Relaxed structures from a DFT study of the step MoO2Cl* → MoO2* + Cl* (earlier: MoO2Cl2 dissociates at its bond to Cl) on bare Rh(111)

They can include metastable forms, forms that only their symmetry keeps from distorting, and reference structures, such as a clean host or a free molecule. Many lattices were held, and may come from another functional. Learned potentials proposed many of the starting structures, and made any amorphous part.

A slab (2 Cl, 1 Mo, 2 O and 64 Rh atoms), relaxed in r2SCAN+rVV10 with the first 32 atoms held:
69
Lattice="10.7142 0 0 -5.3571 9.2788 0 0 0 20" pbc="T T F"
Rh 0 1.546 4.75
Rh 2.679 1.546 4.75
Rh 5.357 1.546 4.75
Rh 8.036 1.546 4.75
Rh -1.339 3.866 4.75
Rh 1.339 3.866 4.75
Rh 4.018 3.866 4.75
Rh 6.696 3.866 4.75
Rh -2.679 6.186 4.75
Rh 0 6.186 4.75
Rh 2.679 6.186 4.75
Rh 5.357 6.186 4.75
Rh -4.018 8.506 4.75
Rh -1.339 8.506 4.75
Rh 1.339 8.506 4.75
Rh 4.018 8.506 4.75
Rh 1.339 0.773 6.937
Rh 4.018 0.773 6.937
Rh 6.696 0.773 6.937
Rh 9.375 0.773 6.937
Rh 0 3.093 6.937
Rh 2.679 3.093 6.937
Rh 5.357 3.093 6.937
Rh 8.036 3.093 6.937
Rh -1.339 5.413 6.937
Rh 1.339 5.413 6.937
Rh 4.018 5.413 6.937
Rh 6.696 5.413 6.937
Rh -2.679 7.732 6.937
Rh 0 7.732 6.937
Rh 2.679 7.732 6.937
Rh 5.357 7.732 6.937
Rh 2.68 0.02 9.122
Rh 5.367 0.014 9.107
Rh 8.033 0.001 9.09
Rh 10.705 0.006 9.09
Rh -1.334 2.325 9.072
Rh 1.337 2.324 9.092
Rh 4.024 2.317 9.114
Rh 6.692 2.323 9.143
Rh 0.009 4.631 9.122
Rh 2.673 4.637 9.092
Rh 5.343 4.628 9.122
Rh 8.028 4.638 9.083
Rh -1.354 6.957 9.114
Rh 1.344 6.952 9.07
Rh 4.025 6.954 9.118
Rh 6.691 6.96 9.085
Rh -0.039 1.534 11.247
Rh 2.652 6.225 11.249
Rh -4.036 8.537 11.241
Rh -1.359 8.498 11.25
Rh 2.651 1.51 11.288
Rh 5.316 1.564 11.331
Rh 8.076 1.595 11.327
Rh -1.332 3.848 11.251
Rh 1.281 3.902 11.295
Rh 4.002 3.895 11.275
Rh 6.697 3.859 11.281
Rh -2.648 6.213 11.282
Rh -0.004 6.204 11.251
Rh 5.31 6.226 11.285
Rh 1.301 8.445 11.327
Rh 4.013 8.512 11.269
Cl 2.627 3.113 13.114
Cl 6.682 5.449 13.118
Mo 7.093 0.536 13.287
O 5.553 1.439 13.412
O 7.932 0.05 14.678

A slab (2 Cl, 1 Mo, 2 O and 64 Rh atoms), relaxed in rev-vdW-DF2 with the first 32 atoms held:
69
Lattice="10.7142 0 0 -5.3571 9.2788 0 0 0 20" pbc="T T F"
Rh 0 1.546 4.75
Rh 2.679 1.546 4.75
Rh 5.357 1.546 4.75
Rh 8.036 1.546 4.75
Rh -1.339 3.866 4.75
Rh 1.339 3.866 4.75
Rh 4.018 3.866 4.75
Rh 6.696 3.866 4.75
Rh -2.679 6.186 4.75
Rh 0 6.186 4.75
Rh 2.679 6.186 4.75
Rh 5.357 6.186 4.75
Rh -4.018 8.506 4.75
Rh -1.339 8.506 4.75
Rh 1.339 8.506 4.75
Rh 4.018 8.506 4.75
Rh 1.339 0.773 6.937
Rh 4.018 0.773 6.937
Rh 6.696 0.773 6.937
Rh 9.375 0.773 6.937
Rh 0 3.093 6.937
Rh 2.679 3.093 6.937
Rh 5.357 3.093 6.937
Rh 8.036 3.093 6.937
Rh -1.339 5.413 6.937
Rh 1.339 5.413 6.937
Rh 4.018 5.413 6.937
Rh 6.696 5.413 6.937
Rh -2.679 7.732 6.937
Rh 0 7.732 6.937
Rh 2.679 7.732 6.937
Rh 5.357 7.732 6.937
Rh 2.678 0.018 9.13
Rh 5.366 0.012 9.12
Rh 8.033 0.001 9.102
Rh 10.704 0.005 9.1
Rh -1.334 2.325 9.083
Rh 1.337 2.324 9.104
Rh 4.022 2.318 9.128
Rh 0.007 4.634 9.13
Rh 2.673 4.638 9.103
Rh 5.343 4.632 9.132
Rh 8.027 4.639 9.096
Rh -1.354 6.958 9.122
Rh 1.342 6.952 9.08
Rh 4.023 6.957 9.128
Rh 6.691 6.96 9.098
Rh 6.693 2.322 9.151
Rh -0.036 1.536 11.264
Rh 2.651 1.511 11.304
Rh 5.319 1.561 11.348
Rh 8.074 1.596 11.338
Rh -1.334 3.851 11.266
Rh 1.284 3.901 11.309
Rh 4.004 3.895 11.291
Rh 6.696 3.858 11.295
Rh -2.651 6.212 11.297
Rh -0.004 6.204 11.268
Rh 2.653 6.223 11.265
Rh 5.31 6.226 11.302
Rh 1.301 8.448 11.341
Rh -4.037 8.534 11.259
Rh -1.359 8.498 11.268
Rh 4.009 8.516 11.288
Cl 2.629 3.112 13.139
Cl 6.68 5.447 13.141
Mo 7.1 0.535 13.319
O 5.553 1.445 13.441
O 7.944 0.048 14.72

A slab (2 Cl, 1 Mo, 2 O and 64 Rh atoms), relaxed in PBEsol with the first 32 atoms held:
69
Lattice="10.7142 0 0 -5.3571 9.2788 0 0 0 20" pbc="T T F"
Rh 0 1.546 4.75
Rh 2.679 1.546 4.75
Rh 5.357 1.546 4.75
Rh 8.036 1.546 4.75
Rh -1.339 3.866 4.75
Rh 1.339 3.866 4.75
Rh 4.018 3.866 4.75
Rh 6.696 3.866 4.75
Rh -2.679 6.186 4.75
Rh 0 6.186 4.75
Rh 2.679 6.186 4.75
Rh 5.357 6.186 4.75
Rh -4.018 8.506 4.75
Rh -1.339 8.506 4.75
Rh 1.339 8.506 4.75
Rh 4.018 8.506 4.75
Rh 1.339 0.773 6.937
Rh 4.018 0.773 6.937
Rh 6.696 0.773 6.937
Rh 9.375 0.773 6.937
Rh 0 3.093 6.937
Rh 2.679 3.093 6.937
Rh 5.357 3.093 6.937
Rh 8.036 3.093 6.937
Rh -1.339 5.413 6.937
Rh 1.339 5.413 6.937
Rh 4.018 5.413 6.937
Rh 6.696 5.413 6.937
Rh -2.679 7.732 6.937
Rh 0 7.732 6.937
Rh 2.679 7.732 6.937
Rh 5.357 7.732 6.937
Rh 2.679 0.017 9.097
Rh 5.366 0.013 9.091
Rh 8.032 0.001 9.071
Rh 10.704 0.005 9.071
Rh -1.331 2.326 9.053
Rh 1.338 2.323 9.073
Rh 4.025 2.316 9.097
Rh 6.69 2.323 9.119
Rh 0.009 4.633 9.096
Rh 2.674 4.637 9.073
Rh 5.343 4.63 9.101
Rh 8.027 4.638 9.07
Rh 1.344 6.949 9.05
Rh -1.354 6.957 9.09
Rh 4.025 6.956 9.095
Rh 6.692 6.959 9.07
Rh -0.036 1.533 11.206
Rh 2.652 1.508 11.245
Rh -1.326 3.848 11.209
Rh 4.003 3.892 11.236
Rh 6.699 3.858 11.243
Rh -2.648 6.213 11.241
Rh -0.002 6.204 11.208
Rh 2.656 6.223 11.206
Rh 5.313 6.226 11.244
Rh -4.036 8.536 11.201
Rh -1.36 8.494 11.208
Rh 4.011 8.513 11.23
Rh 5.322 1.557 11.291
Rh 8.079 1.6 11.271
Rh 1.285 3.901 11.25
Rh 1.3 8.44 11.274
Cl 2.631 3.104 13.024
Cl 6.688 5.449 13.026
Mo 7.102 0.531 13.228
O 5.559 1.43 13.351
O 7.926 0.051 14.633
